Calculated properties

MnCoAl₂(100) surface (space group I4/mmm, no. 139)
functional: r2SCAN meta-GGA
surface formation energy: 1.9 J m-2

CaTiTeO₆ (space group P312, no. 149)
functional: HSE06 hybrid DFT
calculated minimum vertical gap between the valence and conduction bands: 4.59 eV

CdPtTeO₆ (space group P3̄1c, no. 163)
functional: r2SCAN+rVV10
enthalpy of formation: -1.1 eV per atom

NaSrP₃O₉ (space group P1̄, no. 2)
functional: r2SCAN+rVV10
density ρ: 3.20 g/cc
E_compound − E_competing phases: -2 meV atom⁻¹
crystal binding energy relative to isolated atoms: 5.48 eV per atom